DFT results

According to PBEsol (partly with r²SCAN force constants) + T-matrix and Boltzmann transport, a substitutional Fe impurity at the C site (FeC) in 3C-SiC (net charge +2, 2 unpaired e⁻, Fe relaxes off-site to a V-Fe_i-like complex, 1E20 defects/cc, no scattering by free electrons or holes) (remark: the same calculation in r2SCAN missed its lab check on dopants that give free carriers; the defect's scattering is probably a little low; leaves out scattering by the defect's spin or reorientation; may not be converged in the phonon mesh; from a small supercell, whose images affect the defect strongly; rough, as it relaxed to another structure than r2SCAN's; that move may be an artifact of one k-point; rough, as its distortion may be an artifact of one k-point; sensitive to a small gap between the defect's levels) has a phononic thermal conductivity k_ph at 200 K of 199 W m-1 K-1, a phononic thermal conductivity k_ph at 400 K of 120 W m-1 K-1 and a phononic thermal conductivity k_ph at 600 K of 90.1 W m-1 K-1.
At the r²SCAN + T-matrix and Boltzmann transport level, Zn on C's site in C (space group Fd-3m) (charge -2, no free-carrier scattering, 1e20 defects/cm³) (remark: this method missed its lab check on dopants that give free carriers) shows a phononic thermal conductivity k_ph at 200 K of 942 W m-1 K-1, a phononic thermal conductivity k_ph at 400 K of 486 W m-1 K-1 and a phononic thermal conductivity k_ph at 600 K of 418 W m-1 K-1.
According to HSE06 (partly with r²SCAN force constants) + T-matrix and Boltzmann transport, a substitutional In impurity at the Al site (InAl) in alpha-Al2O3 (isotropic average, with 1e20 neutral defects per cm³) (remark: the same calculation in r2SCAN missed its lab check) has a phononic thermal conductivity k_ph at 200 K of 45.0 W m-1 K-1, a phononic thermal conductivity k_ph at 400 K of 20.8 W m-1 K-1 and a phononic thermal conductivity k_ph at 600 K of 14.2 W m-1 K-1.